Calculated properties

[r2SCAN meta-GGA] MgAl₂Se₄ [No. 121], substitutional P impurity at the Se site (P_Se), on 1 of 20 sublattice sites: unit-cell parameter a = 5.448 Å, c = 11.92 Å, mean distance between the dopant and its 3 nearest neighbours = 2.409 Å, change in average atomic volume = -0.049 %
[r2SCAN+SOC] LaTiPO [No. 129], substitutional As impurity at the P site (As_P), on 1 of 8 sublattice sites: near-Fermi-level density of states (DOS, window half-width ≈ 0.4 eV) = 0.460 states/eV per atom
[DFT (PBEsol)] (112̄0) AuCu₃Sn₂Bi₂ surface [No. 156], film 4.3 angstroms in thickness: surface formation energy = 0.70 J/m^2
[HSE06 hybrid DFT] (001) Sc₂CrC₂ surface [No. 12], film 22.0 angstroms in thickness: theoretical band gap = 0.00 eV
[DFT (PBEsol)] VSe₂, neutral missing Se atom (Va_Se) in a sheet, 36-atom simulation cell, V-rich chemical potentials: formation energy E_f = 0.68 eV
[r2SCAN meta-GGA] Nb₃VO₁₀ [No. 1]: ρ_calc = 4.303 g/cm³, average distance from each atom to its closest neighbor = 1.803 Å, unit-cell parameter a = 5.476 Å, unit-cell parameter b = 5.477 Å, c = 6.582 Å, average nearest-neighbor distance around Nb (CN = 6) = 2.013 Å
[rev-vdW-DF2+SOC] Pb₅SSe₃Te [No. 8], neutral Pb on the Se site (Pb_Se) (site 3 of 3), 30 atoms/cell (remark: doubtful): total spin moment ms of the cell = 0.107 μB, maximum site-projected spin moment = 0.009 μB
[HISS] (112̄0) RuNi₃Cu₂ surface [No. 156], film 5.1 angstroms in thickness: magnetic moment per atom = 0.83 μB/atom